We ran ωB97X-D3(BJ) on gaseous HfF4(py) (name: tetrafluoro(pyridine)hafnium) and found that its largest angle subtended at Hf by F and N is 177 degrees.